Simulation summary

Formula	Symmetry	System	Functional	Computed band gap [eV]
lanthanum ferrite perovskite	#62	on the r2SCAN+U structure	G0W0@HSE06 with spin-orbit coupling	4.26